First-principles data

compound & case & theory & average length of the stretching bonds [angstrom] \\
\hline
β-Si3N4(0001) with 6.0 NH2 and 6.0 NH per nm² & band of the Hf-N stretch of NH2 bonded to Hf (one mode per cell) at the reacting site before the step N-HfCl2(NH2)* + NH3 → N-HfCl(NH2)2* + HCl (earlier: HfCl4 binds at N-H and loses Cl as HCl, then NH3 replaces the grafted group's Cl with NH2, releasing HCl), 1.5 nm² cell & rev-vdW-DF2 & 2.119 \\
α-cristobalite SiO₂(101) surface with 4.9 single silanol groups per nm² & band of the Mo-O stretch of O bonded to Mo and Si (mixed with the Si-O stretch of O bonded to Mo and Si; one mode per cell) at the reacting site before the step O-MoCl4* + SiH4 → O-MoHCl3* + SiH3Cl (earlier: MoCl5 binds at O-H and loses Cl as HCl), lateral cell size 1.6 nm² & DFT-PBEsol & 1.792 \\